Computed values

thermally activated (plasma-free) ALD of Mo₃Si on Mo₃Si(110) with Si termination, half-cycles in the order Mo(CO)₆, SiH₂I₂, doses: 10 Pa for 2 s then 100 Pa for 10 s, with 5 s purges
functional: a mean-field microkinetic model on rev-vdW-DF2 (worse than guessing on published processes)
remark: this model missed its lab check; growth from the precursor alone may be false; the model has no sink for the precursor's carbon, so any that stays limits growth; no growth of Mo3Si; that may be false, as this functional puts deposition too far uphill
net Mo growth per cycle (400 °C): 0.015 atoms/nm²
net Si growth per cycle (400 °C): 0.031 atoms/nm²

α-quartz silicon(IV) oxide (P3₂21), Sn_Si-C_Si, charge +1, spin 1/2, about C1 symmetry, nucleus: Si with 4 O at 1.60 to 1.67 Å, 1.67 Å from the atom with the most spin
functional: PBEsol on HSE06 geometries
remark: the isotropic part lacks core polarization
isotropic ²⁹Si hyperfine coupling a: 38.4 MHz
axial ²⁹Si hyperfine coupling b (A∥ = a + 2b): -0.90 MHz

gaseous WBr5, 10 Pa in 100 Pa of N2
functional: unimolecular rate theory on ωB97M(2)//PBE0-D3(BJ)
remark: the same calculation in ωB97M-V missed its lab check on main-group rates; spin-orbit coupling is treated only roughly
log10 of an upper bound on the total one-step unimolecular decomposition rate in s⁻¹ (100 °C): -11.8
log10 of an upper bound on the total one-step unimolecular decomposition rate in s⁻¹ (200 °C): -5.9
log10 of an upper bound on the total one-step unimolecular decomposition rate in s⁻¹ (300 °C): -2.3
log10 of an upper bound on the total one-step unimolecular decomposition rate in s⁻¹ (400 °C): 0.1
temperature at which an upper bound on the total one-step unimolecular decomposition rate reaches 0.01 s⁻¹: 310 °C

bare, unpassivated NiSi(010) (space group No. 62, Pnma setting, b shortest), surface Si atom (bonded to H, 4 Ni and Si; 0.1 Å above the adsorbate-free surface's top heavy atom) beside reacted HBr (split into Br (on Si) and H (on Si)), coverage 0.89 × 10¹⁴ cm⁻²
functional: r2SCAN on r2SCAN+rVV10 geometries
remark: the thin slab distorts; the surface is metastable, as it has a lower form; other products may be lower
Bader charge of Si (ground state): 0.86 e
Bader charge of Si (with the core hole, counting its charge): -0.06 e

rock-salt TiC (Fm-3m), Ni on Ti's site
functional: DFT (r2SCAN)
remark: not checked against measurements
relaxation volume: -2.9 Å³
slope of the formation energy with tensile biaxial strain in the (001) plane: 73 meV/%
slope of the formation energy with tensile strain under uniaxial stress along [100]: 29 meV/%

the reaction RhHCl2* + H* → RhCl2* + H2* on Rh(111)
functional: harmonic transition-state theory on RPBE//rev-vdW-DF2
remark: only an estimate, as no saddle converged
log10 of the forward rate constant in s⁻¹ (200 °C, per site at unit coverages): 7.8
log10 of the forward rate constant in s⁻¹ (300 °C, per site at unit coverages): 8.8
log10 of the forward rate constant in s⁻¹ (400 °C, per site at unit coverages): 9.4
log10 of the backward rate constant in s⁻¹ (300 °C, per site at unit coverages): 12.3

one ruthenium atom on an unsupported, defect-free monolayer of 1H-MoTe₂
functional: HSE06+rVV10 on r2SCAN+rVV10 geometries
remark: not checked against measurements
barrier to pass through the sheet from its deepest site: 2.91 eV

zinc-blende gallium(III) antimonide, P_Ga, charge q = 0, n_def = 1×10²⁰ cm⁻³
functional: PBEsol (partly with r2SCAN force constants) + T-matrix and Boltzmann transport
remark: the same calculation in r2SCAN missed its lab check; rough, as its electronic state depends on the k-points; the host's gap nearly or wholly closes in this functional; the force constants are rough
mean phonon-defect scattering rate from the force-constant change alone (0.5 THz): 1.1 ns⁻¹
mean phonon-defect scattering rate from the force-constant change alone (1 THz): 83 ns⁻¹
mean phonon-defect scattering rate from the force-constant change alone (1.5 THz): 56 ns⁻¹
mean phonon-defect scattering rate from the force-constant change alone (2 THz): 36 ns⁻¹
mean phonon-defect scattering rate from the force-constant change alone (3 THz): 14 ns⁻¹